At the DFT-PBE level, TaNb2TiCo8 in P3m1 (+1% uniaxial strain along [0001]) shows a mean atomic volume of 13 Å3/atom.
At the mBJ level, YSi2TaO8 in I-4m2 (+3% shear strain between [001] and [110]) shows a calculated direct band gap of 4.943 eV.
According to DFT (LDA), Sb2Te3 in R-3m (+1.5% biaxial strain in the (0001) plane) has an energy relative to the unstrained structure of 3.236 meV/atom and an average in-plane stress (σxx + σyy)/2 (tensile > 0) of 1.075 GPa.
At the revPBE level, AgFeC2O6 in R-3 (-3% uniaxial strain along [0001]) (remark: not the ground state) shows a maximum local spin moment of 4.044 μB.
At the DFT-PBE level, CuGaAsCl in I212121 (at 8 GPa) shows an electron effective mass m* of 0.14 m_0.
At the DFT-r2SCAN level, In3AlGaN2Sb3 in Cm shows a density of states within about 0.2 eV of the Fermi energy of 0.157 states/eV per atom.
At the DFT-PBEsol level, NbTi3C2Si2 in Pmm2 (-0.5% biaxial strain in the (010) plane) shows a density of states within about 0.2 eV of the Fermi energy of 0.644 states/eV per atom, an energy relative to the unstrained structure of 0.720 meV/atom and an average in-plane stress (σxx + σyy)/2 (tensile > 0) of -1.622 GPa.
At the DFT-PBEsol level, Sr2GaAl2Ge in Pmm2 shows a density of states within about 0.2 eV of the Fermi energy of 0.357 states/eV per atom.
At the PET-OMat-S+D3(BJ) (machine-learned potential) level, MgZn5O6 in P3m1 (-3% uniaxial strain along [1-100]) shows a mean atomic volume of 12 Å3/atom.
At the DFT (LDA) level, Mg2CdZnS4 in I-42m (-1.2% biaxial strain in the (001) plane) shows a mean atomic volume of 22 Å3/atom.
According to DFT-r2SCAN, MoReTe4 in P-6m2 (at 0.5 GPa) has a net spin moment of 0.2 Bohr magnetons per atom.
At the DFT-PBEsol level, MnCoB8 in P2/m (+3% biaxial strain in the (001) plane) shows a net spin moment of 0.1 Bohr magnetons per atom.
At the rev-vdW-DF2 level, AlB2N3 in Cmcm (at 2 GPa) shows a distance from Al to its farthest first-shell neighbor of 1.818 Å and a ΔV/V of -4.934 %.
At the PBE+D3(BJ) level, WMoSSe3 in Cm (+5.4% shear strain between [010] and [100]) shows an ε(0) of 14.
At the DFT-PBE level, tau-MnAl in P4/mmm shows a density of states within about 0.2 eV of the Fermi energy of 0.540 states/eV per atom, an average Fermi velocity of 4.629 10⁵ m/s, a near-EF spin polarization of -39.57 %, a modulus of rigidity (Hill average) of 83.28 GPa, an E_VRH of 206.2 GPa and an elastic modulus C11 of 286.1 GPa.
According to DFT (LDA), NaAlSSe in R3m has a modulus of rigidity (Hill average) of 7.23 GPa, an E_VRH of 20.33 GPa, an elastic modulus C11 of 58.78 GPa, an elastic modulus C12 of 29.65 GPa and an elastic modulus C13 of 20.62 GPa.